Computed values

r2SCAN+rVV10 gives a neutral arsenic vacancy in cubic ordered In0.875Al0.125As [F-43m, #216] (Wyckoff 16e, x = 0.88, y = 0.88, z = 0.88, arsenic-rich growth conditions) a formation energy without structural relaxation of 2.84 eV and a ΔM_tot of 0.9 Bohr magnetons.